DFT (r2SCAN) predicts that Sn2CuTi6 (P-62m, #189) has a density of states within about 0.2 eV of the Fermi level of 0.984 states/eV per atom.
DFT (r2SCAN) predicts that Sb3GaN2As2 (Cmm2, #35) (using the In3GaN2As2 cell parameters) has a density of states within about 0.2 eV of the Fermi level of 0.281 states/eV per atom.